Computed values

* amorphous HfO2 bearing 6.7 OH groups per square nanometer, surface Hf atom (bonded to 6 O, and to O of the adsorbate; 3.1 Å below the adsorbate-free surface's top heavy atom; one of 2 alike) beside adsorbed atomic O, coverage 0.84 per nm²: PBEsol ΔSCF on r2SCAN+rVV10 geometries (remark: its lab check passed, but had no case like this; one small patch, and a learned potential made the glass; its calibration, in a metal, may not carry over; a bond of the surface opens; less sure for a transition metal in a compound) Hf 4f7/2 core ionization energy (relative to the vacuum level of the surface with no adsorbate, calibrated using one experimental peak) 20.39 eV
* α-cristobalite SiO2(101) surface with 4.9 single silanol groups per nm², Hf atom (in C6H15HfO3; bonded to 3 O, and to 2 O of the surface) of the adsorbed product of the step O-Hf(OiPr)3* + H2O → O-Hf(OH)(OiPr)2* + iPrOH (earlier: Hf(OiPr)4 monomer binds at O-H and loses OiPr as iPrOH), coverage 0.61 per nm²: r2SCAN ΔSCF on r2SCAN+rVV10 geometries (remark: its lab check passed, but had no case like this; its calibration, in a metal, may not carry over; the product may have lower forms; less sure for a transition metal in a compound) Hf 4f7/2 core ionization energy (relative to the vacuum level of the surface with no adsorbate, calibrated using one experimental peak) 22.23 eV